{"formula": "Pt3Al7 intermetallic", "sg": "Im-3m, No. 229", "case": "(321)-oriented surface", "xc": "r²SCAN", "remark": "perhaps lowered by a distortion", "surface energy σ [J m-2]": 1.47}
{"formula": "α-rhodium(III) oxide", "case": "(01-12)-oriented surface", "xc": "r2SCAN+rVV10", "ionisation energy [eV]": 5.03}